DFT results

crystal; space group; functional; remark; Debye temperature from elastic wave velocities [K]
MgZnSnO4; Imma; MACE-MPA-0 (machine-learned potential); -; 480.1
HfGeZrTiO8; P2; PBE; -; 423.4
CdSnAsP; Cc; r2SCAN; -; 260.0
In2Ga3As5; C2; PBEsol; -; 281.8
Sr4MoWCr2O12; I4/mmm; PET-OMat-S (machine-learned potential); not the ground state; 535.8
Na3AsS4; P-42_1c; PBEsol; -; 212.3
MgZn3Sn2O8; R-3m; r2SCAN+D3(BJ)-ATM; -; 458.6
SnPb3Te4; Pm-3m; PBE; -; 184.2
ScInN2; P4/mmm; r2SCAN; -; 637.3
Ga4AlP5; Imm2; PET-MAD-S 1.6 (machine-learned potential); -; 436.1
Mn6MgInC2; Fm-3m; PBEsol; -; 539.5
ZnSiN2; R3m; PBEsol; -; 666.6
Cd3In; R-3m; PBEsol; doubtful: it relaxed to a cell whose proportions differ from the given one's by over 8%; 148.8
Al2InF9; P-3m1; PBEsol; -; 555.6
Lu2InSbO6; R3; MACE-MPA-0+D3(BJ) (machine-learned potential); -; 289.9
Na2NiCl4; Pbam; PET-OMat-S (machine-learned potential); -; 272.7